Simulation summary

r²SCAN predicts that the (100) surface of Sc6Rh7Al16 (Fm-3m) (ending in Sc4Rh3 over 4 Al and, on the other side, ending in 4 Al over 4 Al and Sc) has a mean surface energy γ of 1.85 J m-2 and an isotropic part of the mean tensile surface stress of 1.5 N/m.
r²SCAN gives the (02-21) surface of CrGa (R-3m) (ending in 2 Ga over 2 Cr) a mean surface energy γ of 1.49 J m-2 and an isotropic part of the mean tensile surface stress of 0.4 N/m.
r²SCAN predicts that the (10-12) surface of LaAgZnAs2 (P3m1) (ending in As over Zn and, on the other side, ending in As over Ag) has a mean surface energy γ of 0.57 J m-2 and an isotropic part of the mean tensile surface stress of 0.1 N/m.
r2SCAN+rVV10 predicts that the (001) surface of tetragonal BeCu$_2$GeTe$_4$ (I-4) (terminated by a half-occupied layer of CuGe over 2 Te) has a mean surface energy γ of 0.72 J m-2 and an isotropic part of the mean tensile surface stress of 1.1 N/m.
r²SCAN gives the (100) surface of cubic Al$_{18}$V$_2$Mg$_3$ (Fd-3m) (terminated by 2 Al over 4 Al (out of MgAl$_4$) and 2 Al and, on the other side, terminated by Mg (out of MgAl$_4$) over 4 Al) a mean surface energy γ of 1.25 J m-2 and an isotropic part of the mean tensile surface stress of 2.0 N/m.
r²SCAN predicts that the (111) surface of cubic Al$_{16}$Ru$_7$Zr$_6$ (Fm-3m) (terminated by 3 Zr over 3 Al and, on the other side, terminated by 3 Al over Ru$_4$Al$_2$) has a mean surface energy γ of 1.95 J m-2 and an isotropic part of the mean tensile surface stress of 1.7 N/m.
r²SCAN gives the (100) surface of cubic Ag$_3$Pt (Pm-3m) (terminated by PtAg over 2 Ag and, on the other side, terminated by 2 Ag over PtAg) a mean surface energy γ of 1.28 J m-2 and an isotropic part of the mean tensile surface stress of 1.6 N/m.
r²SCAN gives the (11-1) surface of monoclinic AlGa$_3$N$_4$ (Cm) (terminated by Ga$_2$N$_2$ over GaAlN$_2$ and, on the other side, terminated by GaAlN$_2$ over Ga$_2$N$_2$) a mean surface energy γ of 1.99 J m-2, an offset of occupied surface levels above the VB edge of 0.15 eV, an energy separation of unfilled surface states below the conduction-band bottom of 0.37 eV and an isotropic part of the mean tensile surface stress of -1.5 N/m.
r2SCAN+rVV10 gives the (001) surface of orthorhombic Ca$_2$SrBaS$_4$ (Imma) (terminated by S over SrCa and, on the other side, terminated by BaCaS$_2$ over S) a mean surface energy γ of 0.54 J m-2 and an isotropic part of the mean tensile surface stress of 1.0 N/m.
r2SCAN+U gives the (110) surface of tetragonal CoSr$_2$Si$_2$O$_7$ (P-42$_1$m) (terminated by SiO over 2 O and, on the other side, terminated by Sr over 2 O) a mean surface energy γ of 1.23 J m-2, an energy separation of unfilled surface states below the conduction-band bottom of 0.96 eV and an isotropic part of the mean tensile surface stress of -0.3 N/m.
r²SCAN gives the (110) surface of cubic Cu$_2$Ti$_4$O (Fd-3m) (terminated by Cu over 2 Ti and, on the other side, terminated by Ti$_3$Cu$_2$O over Cu) a mean surface energy γ of 2.18 J m-2 and an isotropic part of the mean tensile surface stress of 1.7 N/m.
r²SCAN predicts that the (10-11) surface of rhombohedral Zn$_{17}$La$_2$ (R-3m) (terminated by LaZn$_2$ over 2 Zn and, on the other side, terminated by Zn over LaZn$_2$) has a mean surface energy γ of 1.18 J m-2 and an isotropic part of the mean tensile surface stress of 0.6 N/m.
r²SCAN predicts that the (110) surface of cubic V$_2$Gd$_2$O$_7$ (Fd-3m) (terminated by GdVO$_3$ over 2 O and, on the other side, terminated by 2 O over GdV) has a mean surface energy γ of 1.04 J m-2 and an isotropic part of the mean tensile surface stress of 1.3 N/m.
r²SCAN gives the (100) surface of tetragonal Ir$_2$Nb$_5$Ti (P-4m2) (terminated by TiNbIr over Nb and, on the other side, terminated by Nb over Nb$_2$Ir) a mean surface energy γ of 2.72 J m-2 and an isotropic part of the mean tensile surface stress of 3.1 N/m.
r²SCAN gives the (10-11) surface of rhombohedral Ti$_2$CuS$_4$ (R-3m) (terminated by Ti over 2 S and, on the other side, terminated by Ti over Ti and 2 S) a mean surface energy γ of 0.85 J m-2 and an isotropic part of the mean tensile surface stress of -0.6 N/m.
r²SCAN predicts that a (0 0 1)-oriented surface of In4IrPtY2 (Amm2) (top layer Y, then 2 In and Ir and, on the other side, top layer Y, then 2 In and Pt) has a mean surface energy γ of 1.05 J m-2 and an isotropic part of the mean tensile surface stress of 0.5 N/m.
r²SCAN gives the (11-21) surface of hexagonal GaFe$_3$Zr$_3$Ge$_2$ (P-62m) (terminated by 2 Ge over 2 Zr and, on the other side, terminated by FeGa over Zr) a mean surface energy γ of 1.78 J m-2 and an isotropic part of the mean tensile surface stress of 1.6 N/m.
r²SCAN gives the (100) surface of cubic Al$_{20}$V$_2$Y (Fd-3m) (terminated by Y (out of YAl$_4$) over 4 Al and, on the other side, terminated by 2 Al over 4 Al (out of YAl$_4$) and 2 Al) a mean surface energy γ of 1.22 J m-2 and an isotropic part of the mean tensile surface stress of 2.6 N/m.
r²SCAN predicts that the (10-10) surface of WCo7 (P-6m2) (ending in 2 Co over WCo and, on the other side, ending in 2 Co over 2 Co and WCo) has a mean surface energy γ of 2.44 J m-2 and an isotropic part of the mean tensile surface stress of 1.9 N/m.
r²SCAN predicts that the (001) surface of tetragonal CuAg$_2$PSe$_4$ (I-4) (terminated by Ag (out of AgCu) over 2 Se and, on the other side, terminated by Cu (out of AgCu) over 2 Se) has a mean surface energy γ of 0.26 J m-2 and an isotropic part of the mean tensile surface stress of 0.4 N/m.
r²SCAN gives the (010) surface of monoclinic Hf$_4$Ca$_4$O$_{11}$ (Pm) (terminated by Ca$_2$O over 2 O and, on the other side, terminated by 2 O over 2 Hf, 2 O and Ca$_2$O$_2$) a mean surface energy γ of 1.14 J m-2, an offset of occupied surface levels above the VB edge of 0.29 eV and an isotropic part of the mean tensile surface stress of 1.0 N/m.
r²SCAN predicts that the (011) surface of orthorhombic Ga$_2$Au$_2$AgMgY$_3$ (Amm2) (terminated by YAg over Ga and, on the other side, terminated by Ga over Au) has a mean surface energy γ of 1.29 J m-2 and an isotropic part of the mean tensile surface stress of 1.0 N/m.
r2SCAN+rVV10 gives the (101) surface of tetragonal In$_3$AgSb$_2$Te$_2$ (P-4m2) (terminated by Sb over In, Sb and In and, on the other side, terminated by Ag over Te) a mean surface energy γ of 0.60 J m-2 and an isotropic part of the mean tensile surface stress of 0.4 N/m.
r²SCAN predicts that the (001) surface of monoclinic Sn$_2$Pt$_2$La (P2$_1$/m) (terminated by Pt over 2 Sn and, on the other side, terminated by La over Sn) has a mean surface energy γ of 1.25 J m-2 and an isotropic part of the mean tensile surface stress of -0.4 N/m.